DFT results

The point defect Cuᵢ in monoclinic zirconium(IV) oxide was studied in r2SCAN meta-GGA (remark: the spin is unsure; a lower state may be missing), where its unpaired electron count at charge +3 equals 0.0, its unpaired electron count at charge +2 equals 1, its unpaired electron count at charge +1 equals 0.0, its unpaired electron count at charge -1 equals 0.0 and its Cu local moment for q = +2 (PAW sphere) equals 0.55 μ_B.

Within r2SCAN meta-GGA, the point defect Zr_C in 4H-carborundum (substitutional site 2a, coordination number 4 with Si ligands, mean bond length at the site 1.89 Å) (remark: the spin is unsure) is found to have an unpaired electron count at charge +4 of 0.0, an unpaired electron count at charge +3 of 1, an unpaired electron count at charge +2 of 0.0, an unpaired electron count at charge +1 of 1, an unpaired electron count at charge 0 of 0.0 and an unpaired electron count at charge -1 of 1.

Within r²SCAN+rVV10, the point defect Cu_Sn in α-tin(II) oxide is found to have an unpaired electron count at charge 0 of 1.

Within r2SCAN meta-GGA, the point defect Cuᵢ in carbon (space group Fd3̄m) (remark: the spin is unsure; a lower state may be missing) is found to have an unpaired electron count at charge +1 of 0.0, an unpaired electron count at charge 0 of 1, an unpaired electron count at charge -2 of 1, a Cu local moment for q = 0 (PAW sphere) of 0.14 μ_B and a Cu local moment for q = -2 (PAW sphere) of 0.14 μ_B.